{"compound": "tetragonal VHfGe₂", "space_group": "P4/mmm", "method": "r²SCAN", "remark": "not the ground state", "net magnetic moment [μB per atom]": 0.3}